DFT results

compound, system, functional, remark, shortest bond length B-H [Å], longest bond length B-H [Å], bond length B-O (to the surface) [Å], height above the adsorbate-free surface's top heavy atom [Å]
α-cristobalite SiO2(101) with 2.4 OSiMe3 and 2.4 OH per nm², "B atom (bonded to 3 H, and to O of the surface) of intact adsorbed BH3, coverage 0.61 per nm²", r2SCAN+rVV10, "one of several forms of this termination; at best metastable, as a reacted form is lower", 1.20, 1.21, 1.68, -2.1